First-principles data

Within DFT-r2SCAN, Cd1 O6 Sn4 Zn1 in Pm (pressure: 5 GPa) is found to have a me* of 0.46 mₑ.
C1 O8 Rb3 Ta1 in Cm was studied in mTASK (remark: doubtful), where its me* equals 3.69 mₑ.